Simulation summary

When ordered In0.875Al0.125P [Amm2] is calculated with r2SCAN+D3(BJ), the formation energy is -0.40 eV/atom. When Nb2TaVGe2 [Immm] is calculated with HSE06, the formation energy is -0.53 eV/atom. We ran vdW-DF2 on Ni7PtCuRu3 [Pmmm] (remark: doubtful: it includes the strain energy of another functional's geometry) and found that its formation energy is 0.28 eV/atom. We ran vdW-DF3-opt2 on Rb2SrCdAs2 [P-4m2] and found that its formation energy is -0.68 eV/atom. We ran PBEsol on In3Mn2 [P4/m] (remark: not the ground state) and found that its formation energy is 0.27 eV/atom. When Ni3Sn [I4/mmm] is calculated with PET-OMat-S (machine-learned potential), the formation energy is -0.16 eV/atom. Measurements on Ni3Sn (MgCd3 type, P63/mmc) find a formation enthalpy of -24.6 kcal/mol, or -0.267 eV/atom (298 K). We ran PET-MAD-S 1.6 (machine-learned potential) on AlInBaF6 [P312] and found that its formation energy is -3.43 eV/atom. We ran WC on Sn2Pd5Ag5 [Pmmm] (ordered, space group Pmmm, 67% unlike pairs) (remark: doubtful: it includes the strain energy of another functional's geometry) and found that its formation energy is -0.20 eV/atom. We ran AM05 on MnLa2CdO6 [R3] (ordered, space group R3, 57% unlike pairs) (remark: doubtful: it includes the strain energy of another functional's geometry) and found that its formation energy is -2.55 eV/atom. When AlB5N3As3 [Amm2] is calculated with HSE06 (remark: doubtful: it includes the strain energy of another functional's geometry), the formation energy is 0.08 eV/atom. When ScInSe2O8 [P-3m1] is calculated with PBEsol, the formation energy is -1.33 eV/atom. When Nb2CaSe6 [C2/m] is calculated with MS-B86bl, the formation energy is -0.79 eV/atom. We ran optB88-vdW on Sc3Ge4 [Cmcm] (remark: doubtful: it includes the strain energy of another functional's geometry) and found that its formation energy is -0.72 eV/atom. When ordered MgTe0.5Se2.5 [C2/c] is calculated with MS2 (remark: doubtful: it includes the strain energy of another functional's geometry), the formation energy is -0.56 eV/atom. When PbScIO6 [P312] is calculated with r2SCAN, the formation energy is -1.66 eV/atom. We ran PBEsol on NiZr2Si3 [P63/mmc] and found that its formation energy is -0.78 eV/atom. We ran AM05 on SnAuSc [P-62m] (remark: doubtful: it includes the strain energy of another functional's geometry) and found that its formation energy is -0.65 eV/atom. When SrAu3Ga2 [P6/mmm] is calculated with PET-OMat-S (machine-learned potential), the formation energy is -0.49 eV/atom. We ran GAM on Ni3Mo [Pm-3n] and found that its formation energy is 0.06 eV/atom. When Sc2S2Te [Immm] is calculated with HSE06, the formation energy is -1.89 eV/atom. We ran PBEsol on HgBa2As2 [Cmc21] and found that its formation energy is -0.93 eV/atom. We ran HSE06 on Ga5RhU [P4/mmm] and found that its formation energy is -0.54 eV/atom. We ran mBEEF on ZnLaPO [R-3m] (remark: doubtful: it includes the strain energy of another functional's geometry) and found that its formation energy is -2.08 eV/atom. We ran LDA on HfZr2O6 [P-3m1] and found that its formation energy is -3.90 eV/atom. When NiRuTiSi3 [R3m] is calculated with r2SCAN, the formation energy is -0.49 eV/atom. When ZrTiSe2Te2 [P-3m1] is calculated with OFR2 (remark: doubtful: it includes the strain energy of another functional's geometry), the formation energy is -1.06 eV/atom. When CaBeAsH [P3m1] is calculated with SevenNet-0 (machine-learned potential), the formation energy is -0.76 eV/atom. We ran r2SCAN+D3(BJ) on Sn3CdO4 [I4mm] and found that its formation energy is -1.30 eV/atom. When Zn3GeS4 [Pmm2] is calculated with N12, the formation energy is -0.51 eV/atom. When CuTl2Cl2Br2 [I4/mmm] is calculated with vdW-DF-cx (remark: doubtful: it includes the strain energy of another functional's geometry), the formation energy is -0.90 eV/atom. When ordered In0.5Ga0.25Al0.25As [R3m] is calculated with PBEsol, the formation energy is -0.26 eV/atom. When HfBa2S4 [Pbam] is calculated with mBEEF (remark: doubtful: it includes the strain energy of another functional's geometry), the formation energy is -2.10 eV/atom.